DFT results

LiY(CN2)2 (space group Pbcn)
functional: r2SCAN meta-GGA
principal EFG component V_zz at the Li site: -0.041 ×10²¹ V/m²
Li quadrupolar asymmetry parameter η_Q: 0.75
magnitude of the Li quadrupole coupling constant: 0.039 MHz
frequency of the uppermost Li NQR line: 0.021 MHz
principal EFG component V_zz at the Y site: 4.78 ×10²¹ V/m²
Y quadrupolar asymmetry parameter η_Q: 0.15

Sr6IrCu (space group C2/m)
functional: r2SCAN+rVV10
principal EFG component V_zz at the Cu site: -1.10 ×10²¹ V/m²
Cu quadrupolar asymmetry parameter η_Q: 0.19
magnitude of the Cu quadrupole coupling constant: 5.88 MHz
frequency of the uppermost Cu NQR line: 2.96 MHz

Zr4SiC2P (space group P-6m2)
functional: r2SCAN meta-GGA
principal EFG component V_zz at the Si site: -8.56 ×10²¹ V/m²
Si quadrupolar asymmetry parameter η_Q: 0.00
principal EFG component V_zz at the C site: 0.12 ×10²¹ V/m²
C quadrupolar asymmetry parameter η_Q: 0.00
principal EFG component V_zz at the P site: -0.72 ×10²¹ V/m²
P quadrupolar asymmetry parameter η_Q: 0.00

Rb2SrP4O12 (space group I-4)
functional: r2SCAN meta-GGA
principal EFG component V_zz at the Rb site: -5.08 ×10²¹ V/m²
Rb quadrupolar asymmetry parameter η_Q: 0.28
magnitude of the Rb quadrupole coupling constant: 16.4 MHz
frequency of the uppermost Rb NQR line: 8.31 MHz
principal EFG component V_zz at the Sr site: -1.10 ×10²¹ V/m²
Sr quadrupolar asymmetry parameter η_Q: 0.00

Cs2SrCeO4 (space group P2/m)
functional: r2SCAN meta-GGA
principal EFG component V_zz at the Sr site: 10.8 ×10²¹ V/m²
Sr quadrupolar asymmetry parameter η_Q: 0.53
magnitude of the Sr quadrupole coupling constant: 79.5 MHz
frequency of the uppermost Sr NQR line: 12.9 MHz
principal EFG component V_zz at the Ce site: 23.8 ×10²¹ V/m²
Ce quadrupolar asymmetry parameter η_Q: 0.29

K2Pd3Tl (space group R-3m)
functional: r2SCAN meta-GGA
principal EFG component V_zz at the K site: 0.12 ×10²¹ V/m²
K quadrupolar asymmetry parameter η_Q: 0.00
magnitude of the K quadrupole coupling constant: 0.182 MHz
frequency of the uppermost K NQR line: 0.091 MHz
principal EFG component V_zz at the Pd site: -8.04 ×10²¹ V/m²
Pd quadrupolar asymmetry parameter η_Q: 0.73

La2YPd4Sn3 (space group P-4m2)
functional: r2SCAN meta-GGA
principal EFG component V_zz at the La site: 6.37 ×10²¹ V/m²
La quadrupolar asymmetry parameter η_Q: 0.19
magnitude of the La quadrupole coupling constant: 31.7 MHz
frequency of the uppermost La NQR line: 6.78 MHz
principal EFG component V_zz at the Y site: 11.2 ×10²¹ V/m²
Y quadrupolar asymmetry parameter η_Q: 0.00

Cu2Au2Zn3 (space group R-3m)
functional: r2SCAN meta-GGA
principal EFG component V_zz at the Cu site: 1.65 ×10²¹ V/m²
Cu quadrupolar asymmetry parameter η_Q: 0.00
magnitude of the Cu quadrupole coupling constant: 8.80 MHz
frequency of the uppermost Cu NQR line: 4.40 MHz